Calculated properties

Task: estimate the rev-vdW-DF2 result for a freestanding sheet of hexagonal hafnium disulphide (HfS₂) (P6₃/mmc, No. 194) (1 ML).
Answer: ionization potential 7.1 eV

Task: estimate the PBE result for a (111) slab of antifluorite magnesium stannide (d_slab = 11.8 Å).
Answer: ionization potential 3.4 eV